Simulation summary

Formula; Case; Functional; Remark; Result
an adlayer of NH3 on Si-terminated IrSi(011) (axes b < a < c); 1.57 nm² cell; optB88-vdW//rev-vdW-DF2; "not checked against measurements; the program warned about an electronic state"; mean adsorption energy per adsorbate at 5.1 per nm² (negative values mean binding) -0.74 eV
(321) surface of molybdenum covered with adsorbed ethylbenzene; 1.67 nm² cell, PhEt: ethylbenzene; optB88-vdW//rev-vdW-DF2; not checked against measurements; "mean adsorption energy per adsorbate at 0.6 per nm² (negative values mean binding) -2.43 eV; mean adsorption energy per adsorbate at 1.2 per nm² (negative values mean binding) -2.42 eV; mean adsorption energy per adsorbate at 1.8 per nm² (negative values mean binding) -2.43 eV; mean adsorption energy per adsorbate at 2.4 per nm² (negative values mean binding) -2.03 eV"
adlayer of dmbd on Ru(0001); 1.02 nm² cell, dmbd: 2,3-dimethylbutadiene; rev-vdW-DF2; not checked against measurements; "mean adsorption energy per adsorbate at 1.0 per nm² (negative values mean binding) -2.54 eV; mean adsorption energy per adsorbate at 2.0 per nm² (negative values mean binding) -2.29 eV; mean adsorption energy per adsorbate at 2.9 per nm² (negative values mean binding) -1.94 eV"
1,3-cyclohexadiene adsorbed on Ir(211); 1.82 nm² cell, chd: 1,3-cyclohexadiene; rev-vdW-DF2; not checked against measurements; "mean adsorption energy per adsorbate at 0.5 per nm² (negative values mean binding) -3.43 eV; mean adsorption energy per adsorbate at 1.1 per nm² (negative values mean binding) -3.39 eV; mean adsorption energy per adsorbate at 1.6 per nm² (negative values mean binding) -3.33 eV; mean adsorption energy per adsorbate at 2.2 per nm² (negative values mean binding) -3.29 eV; mean adsorption energy per adsorbate at 2.7 per nm² (negative values mean binding) -2.63 eV; mean adsorption energy per adsorbate at 3.3 per nm² (negative values mean binding) -2.07 eV"